At the r²SCAN+rVV10, from the optical spectrum level, Zr10Sn3Bi3 (space group P-62m) shows a plasma energy of the free electrons of 2.37 eV. According to r²SCAN+rVV10, LaLuAl4 (space group R-3m) has a net magnetic moment of 0.00 μB per atom.